At the GGA-PBEsol level, SrEuSi4 in I-4m2 (remark: doubtful) shows a near-Fermi-level density of states (DOS, window half-width ≈ 0.4 eV) of 1.018 states/eV per atom. According to DFT-LDA, trigonal TiVRuC in P-3m1 has a near-Fermi-level density of states (DOS, window half-width ≈ 0.4 eV) of 0.698 states/eV per atom. At the WC level, a neutral Ag-on-Li antisite (next to 8 Li) in Li3Ag in Fm-3m (32-atom cell) shows a near-Fermi-level density of states (DOS, window half-width ≈ 0.4 eV) of 0.366 states/eV per atom. According to r²SCAN, magnesium at the titanium position (Mg_{Ti}) in monoclinic TiNbGe₄ in C2 (site fraction 1/5) has a near-Fermi-level density of states (DOS, window half-width ≈ 0.4 eV) of 0.434 states/eV per atom. At the GGA-PBE level, monoclinic rhodium silicide (0 1 0) in P2₁/c (6.9 Å slab) shows a near-Fermi-level density of states (DOS, window half-width ≈ 0.4 eV) of 0.378 states/eV per atom. At the GGA-PBE level, oxygen at the nitrogen position (O_{N}) (next to 3 Hf and 3 Zr) in trigonal HfZrTiN₃ in P3m1 (site fraction 1/12) shows a near-Fermi-level density of states (DOS, window half-width ≈ 0.4 eV) of 0.365 states/eV per atom. At the GGA-PBE level, triclinic Li₉Al₄ in P-1 shows a near-Fermi-level density of states (DOS, window half-width ≈ 0.4 eV) of 0.265 states/eV per atom. At the WC level, orthorhombic ZrNbP in Pnma shows a near-Fermi-level density of states (DOS, window half-width ≈ 0.4 eV) of 0.428 states/eV per atom. According to RPBE, ScAu3 in P63/mmc has a near-Fermi-level density of states (DOS, window half-width ≈ 0.4 eV) of 0.521 states/eV per atom. According to AM05, trigonal cadmium germanium nitride in P3m1 ((0001) biaxial strain ε_∥ = +1%, ordered-cell indexing) (remark: doubtful) has a near-Fermi-level density of states (DOS, window half-width ≈ 0.4 eV) of 0.136 states/eV per atom. According to r²SCAN, trigonal SnPtSe₄ in P-3m1 has a near-Fermi-level density of states (DOS, window half-width ≈ 0.4 eV) of 0.094 states/eV per atom. According to r²SCAN+D3(BJ), phosphorus at the silicon position (P_{Si}) (site 1 of 3) in trigonal Sn₂Pb₃Si₃ in P3m1 (with 16.7% phosphorus) has a near-Fermi-level density of states (DOS, window half-width ≈ 0.4 eV) of 0.195 states/eV per atom. At the PW91 level, ZrRuSi in P-62m shows a near-Fermi-level density of states (DOS, window half-width ≈ 0.4 eV) of 0.477 states/eV per atom. According to GGA-PBE, CuPt-ordered Ga2AsSb in R3m (remark: doubtful) has a near-Fermi-level density of states (DOS, window half-width ≈ 0.4 eV) of 0.035 states/eV per atom. At the r²SCAN level, potassium at the barium position (K_{Ba}) in ThCr2Si2-type BaPd₂As₂ in I4/mmm (site fraction 1/5) shows a near-Fermi-level density of states (DOS, window half-width ≈ 0.4 eV) of 0.485 states/eV per atom. According to rSCAN, silicon at the arsenic position (Si_{As}) (5-fold site) in tetragonal LaNi₂As₂ in P4/nmm (with 25% silicon) has a near-Fermi-level density of states (DOS, window half-width ≈ 0.4 eV) of 0.497 states/eV per atom. According to TPSS, sulfur at the carbon position (S_{C}) in Zr₂AlC MAX phase (site fraction 1/8) has a near-Fermi-level density of states (DOS, window half-width ≈ 0.4 eV) of 0.398 states/eV per atom. According to GGA-PBE, ErP in Fm-3m (remark: doubtful) has a near-Fermi-level density of states (DOS, window half-width ≈ 0.4 eV) of 2.358 states/eV per atom and a spin polarisation in the vicinity of the Fermi level of -85.75 %. According to MS2, tin at the germanium position (Sn_{Ge}) (4-fold site) in monoclinic BaHfGe₂Cl in Cc (with 25% tin) has a near-Fermi-level density of states (DOS, window half-width ≈ 0.4 eV) of 0.416 states/eV per atom. At the r²SCAN level, a neutral missing germanium atom (v_{Ge}) (site 3 of 3) in monoclinic ordered Sn₀.₅Si₀.₁₂₅Ge₀.₃₇₅ in Pm (supercell of 32 atoms) shows a near-Fermi-level density of states (DOS, window half-width ≈ 0.4 eV) of 0.238 states/eV per atom. At the r²SCAN level, trigonal Nb₂VTiN₄ in P-3m1 shows a near-Fermi-level density of states (DOS, window half-width ≈ 0.4 eV) of 0.506 states/eV per atom. According to GGA-PBE, tin at the zirconium position (Sn_{Zr}) in rhombohedral Zr₃N₂ in R-3c (with 16.7% tin) has a near-Fermi-level density of states (DOS, window half-width ≈ 0.4 eV) of 0.394 states/eV per atom. At the WC level, germanium at the bismuth position (Ge_{Bi}) (site 2 of 3) in trigonal platinum dibismuthide in P31m (site fraction 1/18) shows a near-Fermi-level density of states (DOS, window half-width ≈ 0.4 eV) of 0.415 states/eV per atom. At the r²SCAN level, tantalum at the hafnium position (Ta_{Hf}) in D023 hafnium trialuminide (with 25% tantalum) shows a near-Fermi-level density of states (DOS, window half-width ≈ 0.4 eV) of 0.299 states/eV per atom.